Calculated properties

According to DFT-PBE, Co10B4CTe (I422) (-1% biaxial strain in the (001) plane) has a lattice parameter a of 5.310 Å, a c-axis lattice parameter of 10.54 Å, a density ρ of 8.627 g/cm3, an average nearest-neighbor distance ⟨d_NN⟩ of 2.035 Å, a distance from carbon to the closest atom in its first coordination shell of 2.085 Å and a largest C–ligand distance in the first coordination shell of 2.085 Å.